{"compound": "BaScGeF", "space_group": "P4/nmm", "system": "+2% biaxial strain in the (110) plane, other dimensions held", "method": "DFT-PBEsol", "lowest zone-center optical phonon frequency (negative if imaginary) [1/cm]": 44.86}
{"compound": "Na2MgZrS4", "space_group": "P2/m, #10", "method": "DFT-PBEsol", "lowest zone-center optical phonon frequency (negative if imaginary) [1/cm]": 77.47}